Crystal & Symmetry & System & Theory & Computed VBM–CBM gap [eV] & experiment \\
\hline
cubic SnAgCa2 & Fm-3m & - & r2SCAN meta-GGA & 0.00 & - \\
orthorhombic Pt5Mn & Cmmm & +2% biaxial strain in the (010) plane & HSE06 hybrid DFT & 0.00 & - \\
rhombohedral Al7GaN4P4 & R3m & - & optB88-vdW & 0.00 & - \\
tetragonal LiScBa2O4 & P4/mmm & - & HSE06 hybrid DFT & 3.18 & - \\
tetragonal AlInSc3N5 & I4mm & - & r2SCAN meta-GGA & 0.76 & - \\
rhombohedral TlAu3Sc4 & R-3m & at 3 GPa & DFT-LDA & 0.00 & - \\
LiNaMoO4 & I-4 & - & r²SCAN50 & 9.44 & - \\
orthorhombic Al2GaAs3 & Immm & - & HSE06 hybrid DFT & 0.00 & - \\
trigonal LaCaNaBr6 & P3 & -2.25% biaxial strain in the (11-20) plane, other dimensions held & r2SCAN meta-GGA & 3.73 & - \\
rhombohedral GaSCl & R3m & on the lattice of AlSCl & HSE06+D3(BJ) & 4.03 & - \\
SnSi3 & Cm & - & evGW0@r²SCAN & 0.92 & - \\
rhombohedral MnW3Ta2 & R-3m & - & WC & 0.00 & - \\
tetragonal MgAgCsTe2 & I-4m2 & +3% uniaxial strain along [100], other dimensions held & DFT (PBEsol) & 1.51 & - \\
tetragonal InNiAu2 & I4/mmm & - & DFT-LDA & 0.00 & - \\
α-As2Te3 & C2/m & - & HSE06+D3(BJ) & 0.51 & band gap 1.0 eV (298 K) \\
trigonal Zn2SeCl2 & P-3m1 & - & HSE06+D3 & 1.59 & - \\
rhombohedral Cd4HgSTe4 & R3m & - & HSE06 hybrid DFT & 0.72 & - \\
CoCuAl & P4/nmm & - & r2SCAN meta-GGA & 0.00 & - \\
tetragonal PdK2H2 & I4/mmm & - & r2SCAN meta-GGA & 1.15 & - \\
tetragonal BSi2As & I-42d & at 4.5 GPa & r²SCAN0 & 1.33 & - \\
Sr2Cd4AlInSi2 & C2 & at 1.5 GPa & HSE06 hybrid DFT & 0.00 & - \\
trigonal TiMg2O4 & P-3m1 & - & HSE06 hybrid DFT & 6.05 & - \\
Mo3Rh5 & Amm2 & - & HSE06 hybrid DFT & 0.00 & - \\
Pb2GeSn & P-4m2 & - & r²SCAN+rVV10 & 0.00 & - \\